At the PET-OMat-S (machine-learned potential) level, Ba$_{6}$Zn$_{2}$CdIn$_{3}$ in Immm shows an E$_{f}$ of -0.32 eV atom⁻¹.
According to PBEsol, Ni5Ge2Si3 in P2/m has an average distance from the Ni site to its first coordination shell of 2.634 Å.